Task: estimate the HSE06 result for Si3CSn2 [Imm2] (-1.5% biaxial strain in the (100) plane).
Answer: theoretical band gap 0.0 eV